When BaNd$_{2}$In$_{2}$O$_{7}$ (space group P4$_{2}$/mnm, #136) is calculated with HSE06, the volumetric mass density is 7.14 g/cm3 and the signed distance to the hull of all other phases (positive above) is 6 meV/atom.
When KBaScWO$_{6}$ (space group F$\bar{4}$3m, #216) is calculated with PBEsol, the volumetric mass density is 6.34 g/cm3 and the signed distance to the hull of all other phases (positive above) is -8 meV/atom.
When MgS (Fm-3m) is measured, the density is 2.68 g/cm³ (pycnometry) and the cohesive energy is 185 kcal/mol (six-coordinate structure). We ran r2SCAN on B1 magnesium sulfide and found that its volumetric mass density is 2.67 g/cm3, its signed distance to the hull of all other phases (positive above) is -843 meV/atom and its energy of cohesion is 4.00 eV/atom.
When PtAsP (space group P2$_{1}$3, #198) is calculated with r2SCAN, the volumetric mass density is 9.90 g/cm3, the signed distance to the hull of all other phases (positive above) is 17 meV/atom and the energy of cohesion is 4.65 eV/atom.